Compound  Space group  Case  Functional  Drude plasma frequency [eV]
Zr3BeAlC4  R3m  -  r2SCAN+rVV10, from the optical spectrum  4.01
Th2Te5  Cmcm  -  r2SCAN+D4, from the optical spectrum  3.95
LaPt2O4  I4_1/a  -  r2SCAN, from the optical spectrum  2.79
rhodium ditelluride  P-3m1  wavelength: 1064, thickness: 10  r2SCAN, from the optical spectrum  5.70
Ca4InO5  I4/m  -  r2SCAN, from the optical spectrum  2.22
YTiN2  R-3m  -  r2SCAN, from the optical spectrum  5.32
Y9Sn4Se10  Cmmm  -  r2SCAN, from the optical spectrum  3.75
Li3Sc2Al15  R-3m  -  r2SCAN, from the optical spectrum  5.41
Hg2TeF5  Cm  wavelength: 633, thickness: 10  r2SCAN, from the optical spectrum  2.41
rutile niobium dioxide  P4_2/mnm  -  r2SCAN, from the optical spectrum  4.59
Zr4S5  C2/m  -  r2SCAN, from the optical spectrum  3.08